DFT-r2SCAN gives Ag₂ZnSn intermetallic (space group I4̄m2, #119) a theoretical density of 8.967 g/cm3, an average nearest-neighbor distance ⟨d_NN⟩ of 2.959 angstrom, a lattice parameter a of 4.185 angstrom, a c of 8.454 angstrom and a mean distance d_avg of the 12 nearest atoms from the Sn site of 2.969 angstrom.
DFT-r2SCAN gives Hf3TiSe8 (space group P1) a theoretical density of 7.382 g/cm3, an average nearest-neighbor distance ⟨d_NN⟩ of 2.625 angstrom, a lattice parameter a of 6.349 angstrom, a b of 6.598 angstrom, a c of 6.606 angstrom and a Hf–neighbour distance averaged over the 7 closest atoms of 2.725 angstrom.
DFT-HSE06 predicts that lithium tin selenide (Li₂SnSe₃) (space group Imm2, #44) has a theoretical density of 3.990 g/cm3, an average nearest-neighbor distance ⟨d_NN⟩ of 2.515 angstrom, a lattice parameter a of 4.104 angstrom, a b of 12.52 angstrom, a c of 5.988 angstrom and a mean distance d_avg of the 4 nearest atoms from the Sn site of 2.554 angstrom. Measurements on Li2SnSe3 (monoclinic) find a density of 4.078 g/cm³ (single crystal, calculated from X-ray cell).
DFT-r2SCAN predicts that Hf₂RuZn intermetallic (space group P4/mmm, #123) has a theoretical density of 12.55 g/cm3, an average nearest-neighbor distance ⟨d_NN⟩ of 2.811 angstrom, a lattice parameter a of 3.231 angstrom, a c of 6.634 angstrom and a mean distance d_avg of the 14 nearest atoms from the Hf site of 3.011 angstrom.
DFT-HSE06 gives GaSc4N5 (space group I4/m) a theoretical density of 4.811 g/cm3, an average nearest-neighbor distance ⟨d_NN⟩ of 2.205 angstrom, a lattice parameter a of 7.026 angstrom, a c of 4.469 angstrom and a mean distance d_avg of the 6 nearest atoms from the Sc site of 2.229 angstrom.
DFT-r2SCAN gives ZrCuInAl (space group Pmmm) a theoretical density of 6.924 g/cm3, an average nearest-neighbor distance ⟨d_NN⟩ of 2.884 angstrom, a lattice parameter a of 4.063 angstrom, a b of 4.094 angstrom, a c of 4.276 angstrom and a mean distance d_avg of the 12 nearest atoms from the Cu site of 2.931 angstrom.
r²SCAN+D3(BJ) gives titanium niobium selenide (TiNbSe₄) (space group P3̄m1, #164) a theoretical density of 5.790 g/cm3, an average nearest-neighbor distance ⟨d_NN⟩ of 2.571 angstrom, a lattice parameter a of 3.510 angstrom, a c of 12.28 angstrom and a mean distance d_avg of the 6 nearest atoms from the Nb site of 2.602 angstrom.
DFT-PBEsol predicts that calcium indium gallium telluride (CaInGaTe₄) (space group I4̄, #82) has a theoretical density of 5.444 g/cm3, an average nearest-neighbor distance ⟨d_NN⟩ of 2.732 angstrom, a lattice parameter a of 7.257 angstrom, a c of 8.513 angstrom and a mean distance d_avg of the 4 nearest atoms from the Ca site of 3.278 angstrom.
DFT-r2SCAN predicts that lutetium niobium oxide (LuNbO₄) (space group P4/nbm, #125) has a theoretical density of 7.859 g/cm3, an average nearest-neighbor distance ⟨d_NN⟩ of 1.958 angstrom, a lattice parameter a of 5.279 angstrom, a c of 5.032 angstrom and a Nb–neighbour distance averaged over the 4 closest atoms of 1.888 angstrom.
DFT-r2SCAN predicts that Ir₂CdAl intermetallic (space group P4/mmm, #123) has a theoretical density of 14.53 g/cm3, an average nearest-neighbor distance ⟨d_NN⟩ of 2.635 angstrom, a lattice parameter a of 3.018 angstrom, a c of 6.572 angstrom and a mean distance d_avg of the 8 nearest atoms from the Cd site of 2.825 angstrom.
DFT-r2SCAN predicts that Ta8ZrNb (space group P-1) has a theoretical density of 14.66 g/cm3, an average nearest-neighbor distance ⟨d_NN⟩ of 2.846 angstrom, a lattice parameter a of 5.526 angstrom, a b of 5.532 angstrom, a c of 6.649 angstrom and a Nb–neighbour distance averaged over the 8 closest atoms of 2.896 angstrom.
DFT-r2SCAN predicts that Ga2AlSb3 (space group P3m1) has a theoretical density of 5.059 g/cm3, an average nearest-neighbor distance ⟨d_NN⟩ of 2.660 angstrom, a lattice parameter a of 4.351 angstrom, a c of 10.65 angstrom and a mean distance d_avg of the 4 nearest atoms from the Sb site of 2.663 angstrom.
DFT-r2SCAN gives B₄P₂AsSb (space group P3m1, #156) a theoretical density of 4.571 g/cm3, an average nearest-neighbor distance ⟨d_NN⟩ of 2.018 angstrom, a lattice parameter a of 3.364 angstrom, a c of 11.19 angstrom and a mean distance d_avg of the 4 nearest atoms from the B site of 2.075 angstrom.
DFT-HSE06 predicts that bismuth chromium indium oxide (Bi₂CrInO₆) (space group R3, #146) has a theoretical density of 8.541 g/cm3, an average nearest-neighbor distance ⟨d_NN⟩ of 2.067 angstrom, a lattice parameter a of 5.689 angstrom, a c of 14.16 angstrom and a mean distance d_avg of the 6 nearest atoms from the In site of 2.167 angstrom.
DFT-r2SCAN gives LuAu2In2 (space group I4/mmm) a theoretical density of 11.93 g/cm3, an average nearest-neighbor distance ⟨d_NN⟩ of 2.828 angstrom, a lattice parameter a of 4.141 angstrom, a c of 12.96 angstrom and a mean distance d_avg of the 16 nearest atoms from the Lu site of 3.529 angstrom.
DFT-r2SCAN predicts that cadmium mercury zinc sulfide (CdHg₂ZnS₄) (space group Amm2, #38) has a theoretical density of 6.088 g/cm3, an average nearest-neighbor distance ⟨d_NN⟩ of 2.444 angstrom, a lattice parameter a of 4.070 angstrom, a b of 8.183 angstrom, a c of 11.58 angstrom and a S–neighbour distance averaged over the 4 closest atoms of 2.505 angstrom.
DFT-r2SCAN gives NiCu intermetallic (space group I4₁/amd, #141) a theoretical density of 9.341 g/cm3, an average nearest-neighbor distance ⟨d_NN⟩ of 2.481 angstrom, a lattice parameter a of 3.531 angstrom, a c of 6.971 angstrom and a mean distance d_avg of the 12 nearest atoms from the Ni site of 2.486 angstrom.
r²SCAN+D3(BJ) predicts that vanadium tin platinum selenide (VSnPtSe₆) (space group Cm, #8) has a theoretical density of 6.894 g/cm3, an average nearest-neighbor distance ⟨d_NN⟩ of 2.537 angstrom, a lattice parameter a of 19.48 angstrom, a b of 3.695 angstrom, a c of 5.612 angstrom and a lattice angle β of the conventional cell of 90.81 deg.
DFT-r2SCAN predicts that AgCu₂Al₃ intermetallic (space group P3̄m1, #164) has a theoretical density of 6.204 g/cm3, an average nearest-neighbor distance ⟨d_NN⟩ of 2.592 angstrom, a lattice parameter a of 4.291 angstrom, a c of 5.303 angstrom and a mean distance d_avg of the 8 nearest atoms from the Ag site of 2.672 angstrom.
DFT-r2SCAN gives Ag₂SeI₄ (space group I4/m, #87) a theoretical density of 5.328 g/cm3, an average nearest-neighbor distance ⟨d_NN⟩ of 2.843 angstrom, a lattice parameter a of 7.985 angstrom, a c of 7.845 angstrom and a mean distance d_avg of the 4 nearest atoms from the Se site of 2.833 angstrom.
DFT-r2SCAN predicts that Ta4W2Ti3 (space group P-3m1) has a theoretical density of 13.33 g/cm3, an average nearest-neighbor distance ⟨d_NN⟩ of 2.755 angstrom, a lattice parameter a of 4.593 angstrom, a c of 8.421 angstrom and an average distance from the Ti site to the atoms in its nearest-neighbour shell of 2.960 angstrom.
DFT-r2SCAN gives Ti₃MoC₂N₂ (space group Cmmm, #65) a theoretical density of 6.146 g/cm3, an average nearest-neighbor distance ⟨d_NN⟩ of 2.129 angstrom, a lattice parameter a of 6.050 angstrom, a b of 8.604 angstrom, a c of 3.027 angstrom and a mean distance d_avg of the 6 nearest atoms from the Mo site of 2.164 angstrom.
DFT-PBEsol predicts that tantalum tungsten nitride (TaW₂N₃) (space group R32, #155) has a theoretical density of 15.91 g/cm3, an average nearest-neighbor distance ⟨d_NN⟩ of 2.192 angstrom, a lattice parameter a of 4.982 angstrom, a c of 8.601 angstrom and a mean distance d_avg of the 6 nearest atoms from the W site of 2.193 angstrom.
DFT-HSE06 gives scandium bismuth silver selenide (Sc₃Bi₂AgSe₈) (space group R3m, #160) a theoretical density of 5.543 g/cm3, an average nearest-neighbor distance ⟨d_NN⟩ of 2.703 angstrom, a lattice parameter a of 7.994 angstrom, a c of 20.99 angstrom and an average distance from the Bi site to the atoms in its nearest-neighbour shell of 2.887 angstrom.
DFT-HSE06 predicts that TlHgRhI6 (space group P312) has a theoretical density of 5.774 g/cm3, an average nearest-neighbor distance ⟨d_NN⟩ of 2.809 angstrom, a lattice parameter a of 7.440 angstrom, a c of 7.615 angstrom and a mean distance d_avg of the 6 nearest atoms from the Hg site of 3.015 angstrom.
DFT-r2SCAN predicts that ordered In₀.₇₅Al₀.₂₅Sb (space group Amm2, #38) has a theoretical density of 5.294 g/cm3, an average nearest-neighbor distance ⟨d_NN⟩ of 2.757 angstrom, a lattice parameter a of 4.569 angstrom, a b of 9.134 angstrom, a c of 12.91 angstrom and a mean distance d_avg of the 4 nearest atoms from the Sb site of 2.797 angstrom.
DFT-PBEsol predicts that Y6CrIn2N3 (space group C2/m) has a theoretical density of 5.891 g/cm3, an average nearest-neighbor distance ⟨d_NN⟩ of 2.600 angstrom, a lattice parameter a of 5.980 angstrom, a b of 10.36 angstrom, a c of 8.051 angstrom and a lattice angle β of the conventional cell of 104.4 deg.
DFT-r2SCAN gives Y2Pd4SnSi3 (space group Amm2) a theoretical density of 7.353 g/cm3, an average nearest-neighbor distance ⟨d_NN⟩ of 2.567 angstrom, a lattice parameter a of 6.111 angstrom, a b of 5.955 angstrom, a c of 10.01 angstrom and a mean distance d_avg of the 6 nearest atoms from the Pd site of 2.617 angstrom.
r²SCAN+D3(BJ) gives ordered SnS₁.₅Te₀.₅ (space group Pm, #6) a theoretical density of 4.976 g/cm3, an average nearest-neighbor distance ⟨d_NN⟩ of 2.627 angstrom, a lattice parameter a of 6.240 angstrom, a b of 3.791 angstrom, a c of 6.506 angstrom and a lattice angle β of the conventional cell of 90.24 deg.
DFT-HSE06 predicts that sodium copper selenide (NaCuSe) (space group P6̄m2, #187) has a theoretical density of 4.399 g/cm3, an average nearest-neighbor distance ⟨d_NN⟩ of 2.647 angstrom, a lattice parameter a of 4.113 angstrom, a c of 4.264 angstrom and a mean distance d_avg of the 12 nearest atoms from the Na site of 3.191 angstrom.
DFT-r2SCAN predicts that Cu₂HgPbSe₂Te₂ (space group Fmm2, #42) has a theoretical density of 6.954 g/cm3, an average nearest-neighbor distance ⟨d_NN⟩ of 2.543 angstrom, a lattice parameter a of 8.602 angstrom, a b of 8.661 angstrom, a c of 12.15 angstrom and a mean distance d_avg of the 4 nearest atoms from the Pb site of 2.834 angstrom.
DFT-HSE06 predicts that LuTiNO₂ (space group I2₁2₁2₁, #24) has a theoretical density of 7.945 g/cm3, an average nearest-neighbor distance ⟨d_NN⟩ of 2.019 angstrom, a lattice parameter a of 5.386 angstrom, a b of 5.464 angstrom, a c of 7.637 angstrom and a mean distance d_avg of the 5 nearest atoms from the Lu site of 2.284 angstrom.